DFT results

| compound | symmetry | system | method | interlayer binding energy (HSE06+MBD-FI) [meV/Å²] |
|---|---|---|---|---|
| PdSeS | P2_12_12_1 | scheme: MBD-FI, parts: layers | HSE06+MBD-FI | 22.6 |
| Sb2OSe2 | C2/m | scheme: MBD-FI, parts: layers | HSE06+MBD-FI (on r2SCAN+rVV10's structures) | 19.9 |